r²SCAN gives Pd3Cu2Au4 in C2/m an average Bader volume of Pd of 15.3 Å^3, an average Bader volume of Cu of 11.2 Å^3 and an average Bader volume of Au of 17.5 Å^3.
r2SCAN+rVV10 gives monoclinic GaUI6 in C2/m a calculated band gap Eg of 0.3 eV.
r²SCAN gives VNi6Pt in P-6m2 a Ni–Ni nearest-neighbor distance of 2.47 Å, a minimum vanadium–nickel bond distance d_min of 2.52 Å and a minimum nickel–platinum bond distance d_min of 2.53 Å.
r2SCAN+U shifted to the HSE06 gap predicts that monoclinic YNiF5 in C2/c has a long-wavelength index of refraction of 1.48, an electronic part of the relative permittivity (εel) of 2.19, a refractive index n (λ = 589 nm) of 1.49, a long-wavelength birefringence of 0.022, a birefringence at 589 nm of 0.023 and an Abbe coefficient of 79.
r2SCAN+U predicts that monoclinic MnP2O7 in P21 has an electron effective mass along the b axis of 2.5 m_e and an electron effective mass along a direction 2° from [100] of 4.2 m_e.
r²SCAN predicts that Ti3GaC2 in P63/mmc has an unscreened Drude plasma energy of 3.58 eV, a lowest of the three principal unscreened plasma energies of 1.79 eV, a lowest plasmon frequency of 16.61 eV, an αs (opaque sample) of 48 %, a visible light transmittance of a 10 nm film of 23 % and a spectral width of the indefinite-permittivity range of 0.00 eV.
r²SCAN gives monoclinic ordered MgSiAs0.5P1.5 in C2 a G of 36.3 GPa, a Young's modulus (Y) of 93.8 GPa, a Poisson ratio (ν) of 0.29, a ρ_calc of 2.64 g/cm³, a bulk modulus (K) of 74.7 GPa and an AU of 1.2.
r²SCAN predicts that monoclinic SrGa2P2 in P21/c has an electron band mass of 0.49 m_e.
r²SCAN gives tetragonal Sc2Mg2Ag2AuZn in P-4m2 a bulk modulus K of 85 GPa.
r²SCAN gives trigonal ordered Ta1.5Nb0.5InC in P3m1 a wavelength of the dip in R(λ) of 620 nm and a reflectance R(λ_dip) of 45 %.
r²SCAN predicts that tetragonal ordered CuGa1.5Al0.5 in P-4m2 has a L* value of 82, a color coordinate a* of -7, a color parameter b* of -11 and a metric chroma C*ab of 13.
r2SCAN+rVV10 gives AgHg2GaSe4 in I-42m a number of 4d electrons per silver atom in filled states of 9.8, a centroid of the occupied Ag 4d PDOS (EF = 0) of -3.23 eV, a number of 5d electrons per mercury atom in filled states of 10, a centroid of the occupied Hg 5d PDOS (EF = 0) of -6.74 eV, a number of 4s electrons per gallium atom in filled states of 1.0 and a centroid of the occupied Ga 4s PDOS (EF = 0) of -7.79 eV.